Calculated properties

r2SCAN meta-GGA predicts that calcium yttrium selenide (CaY5Se6) in C2/m, #12 has a closest Ca–Se contact distance of 2.88 Å and a closest Y–Se contact distance of 2.88 Å.